When YMo2SbO9 in C2/c, #15 is calculated with r2SCAN, the bulk modulus K is 53 GPa.
We ran r2SCAN+D4 on SbTeBr in Pnma, #62 and found that its calculated E_g is 1.17 eV.